Q: What does GGA-PBEsol give for a-CoSi₂ (melt-quench model) (remark: not fully relaxed; a learned potential made the glass)?
A: The shortest d(Co–Co) is 2.35 angstrom, the minimum Co–Si interatomic distance is 2.15 angstrom and the shortest d(Si–Si) is 2.31 angstrom.